Computed values

Cs3Mn4Co4As7 (cesium manganese cobalt arsenide) (space group P4/mmm, tetragonal); DFT-r2SCAN; largest site-resolved magnetic moment: 3.85 μB; saturation magnetic polarisation Js: 0.05 T; modulus of the electron spin polarization P(EF): 10 %; energetic preference for ferromagnetism over the lowest-lying alternative ordering: -416 meV per magnetic atom
CaCoN (calcium cobalt nitride) (space group P4/mmm, tetragonal); DFT-r2SCAN; largest site-resolved magnetic moment: 1.36 μB; saturation magnetic polarisation Js: 0.00 T; energetic preference for ferromagnetism over the lowest-lying alternative ordering: -281 meV per magnetic atom